Simulation summary

[DFT (PBEsol)] LaIrGeN in P4/nmm: volume = 17.1 Å³/atom
[MACE-MPA-0 (machine-learned potential)] Ti2TaSn in Ama2: formation energy = -0.25 eV/atom
[PET-OMat-S (machine-learned potential)] hexagonal HfTiCu₄Al₂ in P6̄m2: elastic constant C44 = 67.11 GPa, Poisson's ratio (Hill average) = 0.272, longitudinal speed of sound in a polycrystal = 5.428 km/s, transverse speed of sound in a polycrystal = 3.039 km/s, elastic Debye temperature = 411.3 K
[DFT (r2SCAN)] As2O3 in P31c: lowest optical phonon at the zone centre (negative if imaginary) = 51.06 cm⁻¹, mean electronic relative permittivity = 4.022, long-wavelength refractive index (mean over directions) = 2.006, birefringence (extraordinary less ordinary index) = 0.277 [measured: As2O3 (claudetite): refractive index 1.92 (biaxial crystal); As2O3 (claudetite, P21/c): size of the birefringence 0.14 (greatest minus least index)]
[HISS] kusachiite (Bi₂CuO₄) (remark: not the ground state): largest spin moment on one atom = 0.744 μB [measured: ordered moment 0.63 μB (for Cu, very low temperature)]
[MACE-MPA-0 (machine-learned potential)] V3CrB8 in P6/mmm: volume = 7.7 Å³/atom
[DFT (r2SCAN)] Lu3As2S in P-3m1, on the lattice of Sc3As2S: density of states within about 0.2 eV of the Fermi level = 0.208 states/eV per atom, Drude plasma energy (mean over directions) = 4.748 eV, Drude plasma energy (in the basal plane) = 4.967 eV, Drude plasma energy (along c) = 4.279 eV, resistivity times mean free path, ρλ (mean over directions) = 19.81 10⁻¹⁶ Ω m², resistivity times mean free path, ρλ (in the basal plane) = 18.17 10⁻¹⁶ Ω m²
[DFT (r2SCAN)] cubic VCu₇ in Fm3̄m: density of states within about 0.2 eV of the Fermi level = 0.435 states/eV per atom, spin polarisation near the Fermi level = -3.11 %, largest spin moment on one atom = 2.285 μB
[HSE12s] trigonal Sc₂HfIr₂ in P3̄m1, ε = +2.25% along [112̄0], all other strain components zero: density of states within about 0.2 eV of the Fermi level = 0.568 states/eV per atom, energy relative to the unstrained cell = 6.861 meV/atom, uniaxial stress, positive in tension = 4.821 GPa
[MACE-MPA-0 (machine-learned potential)] rhombohedral Cd₃Zn₂S₄Se in R3m, -0.5% [112̄0] uniaxial strain: lowest optical phonon at the zone centre (negative if imaginary) = 24.20 cm⁻¹
[DFT (r2SCAN)] rhombohedral RbAcSeTe in R3m: lowest optical phonon at the zone centre (negative if imaginary) = 60.07 cm⁻¹, mean electronic relative permittivity = 4.776, long-wavelength refractive index (mean over directions) = 2.185, birefringence (extraordinary less ordinary index) = -0.254
[DFT (r2SCAN)] cubic Sr₂TlTaO₆ in Fm3̄m (remark: doubtful): hole mass (harmonic mean over directions) = 0.599 m_e
[PET-OMat-S (machine-learned potential)] rhombohedral Ca₂RhPt₃ in R3̄m: volume = 18.7 Å³/atom
[DFT (r2SCAN)] Ta2PtAl3 in R-3m, on the lattice of Ta2CoAl3: resistivity times mean free path, ρλ (along c) = 14.29 10⁻¹⁶ Ω m²
[DFT (r2SCAN)] rhombohedral Zn₄SSeTe₂ in R3m: volume = 24.8 Å³/atom
[DFT (r2SCAN)] monoclinic Ba₂SnO₄ in P2₁/m (remark: doubtful): hole mass (harmonic mean over directions) = 2.201 m_e
[PET-MAD-S 1.6 (machine-learned potential)] rhombohedral Zr₂ZnAl₃ in R3̄m: formation energy = -0.59 eV/atom
[DFT (r2SCAN)] rhombohedral Ca₂CdWO₆ in R3: formation energy = -2.62 eV/atom
[r2SCAN+D4] monoclinic Cu₂AlGaSe₂Te₂ in C2 (remark: doubtful): electron effective mass = 0.12 m_e
[hybrid DFT (HSE06)] Sc2S3 in P21/m: calculated band gap = 2.38 eV [measured: Sc2S3 (Fddd): band gap 2.8 eV]
[DFT (PBEsol)] CoIr3Sb4Te4 in R3, +2.4% biaxial strain in the (0001) plane: volume = 22.0 Å³/atom
[DFT (r2SCAN)] tetragonal Nb₅Ru in P4/mmm, ε = +1.6% along [100], all other strain components zero: lowest optical phonon at the zone centre (negative if imaginary) = 75.29 cm⁻¹
[MACE-MPA-0 (machine-learned potential)] rhombohedral CsMgN₃O₆ in R3: elastic constant C44 = 9.55 GPa, Poisson's ratio (Hill average) = 0.312, longitudinal speed of sound in a polycrystal = 4.098 km/s, transverse speed of sound in a polycrystal = 2.142 km/s, elastic Debye temperature = 287.1 K
[DFT-LDA] Ca4Ag3AuSb4 in Imm2: volume = 23.5 Å³/atom